First-principles data

DFT (r2SCAN) gives tetragonal Co8RhPt (P4/m) (biaxially strained by +1% in the (001) plane) a lattice constant a of 5.793 Å, a lattice constant c of 3.532 Å, a density of 10.78 g/cm³, a mean distance to the nearest neighbour of 2.507 Å, a shortest distance from Rh to its first shell of neighbours of 2.560 Å and a longest distance from Rh to its first shell of neighbours of 2.567 Å.
DFT (PBEsol) gives PbBeSSe (Cm) a mean electron mass of 0.61 electron masses.
DFT (PBEsol) gives tetragonal ordered MnSe0.2Te0.8 (I-4m2) (AFM, alternating (100) planes) a largest spin moment on one atom of 4.101 μB and an energy relative to the ferromagnetic start of -237.7 meV per Mn atom.
DFT (r2SCAN) predicts that trigonal Cu2Ag4Au3Sb3 (P3m1) has a volume of 19 Å³ per atom.
hybrid DFT (HSE06) gives cubic GaVF3 (Pm-3m) a largest spin moment on one atom of 2.422 μB.
DFT (PBEsol) predicts that ReFe2Si3 (Cmmm) has a volume of 14 Å³ per atom.
DFT (LDA) predicts that tetragonal Mo2Ba2NO5 (P4/mmm) has a density of states within about 0.2 eV of the Fermi level of 0.258 states/eV per atom.
hybrid DFT (HSE06) predicts that Mg2HfZrN4 (P2/m) (+1% biaxial strain in the (001) plane) has a calculated smallest direct gap of 2.111 eV, a hole mass (harmonic mean over directions) of 0.472 m_e, an energy relative to the unstrained cell of 3.288 meV/atom and a mean in-plane stress, positive in tension of 4.583 GPa.